Simulation summary

According to hybrid DFT (HSE06), hexagonal KAl₂GeAs (space group P6₃mc, No. 186) has a computed band gap of 0.73 eV.

According to hybrid DFT (HSE06), CuSbTeSe (space group P63mc) has a computed band gap of 1.10 eV.